Im-3m W (110)/I-42d CuAlS2 (101); r2SCAN+rVV10; smallest cross-interface atomic separation 2.40 Å; interface dipole (ID) 0.463 eV
a-HfSiO4 with a MoNb overlayer; r2SCAN meta-GGA (remark: a learned potential made the glass); work function of the separated electrode 3.82 eV; work of separation with slabs frozen at the interface geometry 1.68 J/m²
P6/mmm ZrB2(10-11) on Fm-3m MgO(100); r2SCAN+rVV10; smallest cross-interface atomic separation 2.37 Å; interface dipole (ID) 1.56 eV
I-4 ZnAl2Te4 (100) on a R-3m KYS2 (10-14) substrate; r2SCAN+rVV10 with HSE06 band edges; VBO (ZnAl2Te4 − KYS2) -0.528 eV; CBO (ZnAl2Te4 − KYS2) -1.58 eV
Fm-3m Pd (111)/C2/c PrNbO4 (010); r2SCAN+rVV10 (remark: this method failed a lab check: work of separation); work of separation W_sep 0.996 J/m²
P4/nmm WO3 (001) on a Fd-3m Ca2Ta2O7 (100) substrate; r2SCAN+rVV10 with HSE06 band edges; VBO (WO3 − Ca2Ta2O7) -1.32 eV; CBO (WO3 − Ca2Ta2O7) -3.36 eV
P-3m1 PtSe2 (0001)/I4/mmm La2BiO2 (101), fit 2; r2SCAN+rVV10; work of separation W_sep 0.809 J/m²; smallest cross-interface atomic separation 2.97 Å; contact potential difference Φ(PtSe2) − Φ(La2BiO2) 3.08 eV
F-43m GaSb (110)/P21/m HfSe3 (001); r2SCAN+rVV10; work of separation W_sep 0.217 J/m²; smallest cross-interface atomic separation 3.56 Å; interface dipole (ID) 0.00562 eV
AlGaSb (50% Al)/AlGaSb (81.25% Al), pseudomorphic on InAs0.9375Sb0.0625(001); HSE06+SOC; CBO (Al0.8125Ga0.1875Sb − Al0.5Ga0.5Sb) 0.0519 eV; VBO (Al0.5Ga0.5Sb − Al0.8125Ga0.1875Sb) 0.142 eV; calculated energy gap of Al0.5Ga0.5Sb 1.19 eV; calculated energy gap of Al0.8125Ga0.1875Sb 1.38 eV
P42/nmc HfO2 (001) on a Fd-3m Ge (100) substrate; r2SCAN+rVV10 with HSE06 band edges; VBO (HfO2 − Ge) -4.65 eV; CBO (HfO2 − Ge) 0.982 eV [observed: the interface of Ge with HfO2: valence band offset = 3 eV (Ge's edge is the higher, MOCVD film, internal photoemission), conduction band offset = 2 eV (HfO2's edge is the higher, ALD film, internal photoemission)]
Pm-3n Nb3Ge (100)/Pna21 MgSiN2 (010); r2SCAN+rVV10 (remark: this method failed a lab check: work of separation); work of separation W_sep 2.82 J/m²
I4mm Pb2ZrTiO6 (110) [perovskite (100)]/Fd-3m Ge (110), fit 3; r2SCAN+rVV10; work of separation W_sep 0.963 J/m²; smallest cross-interface atomic separation 1.83 Å; interface dipole (ID) -1.95 eV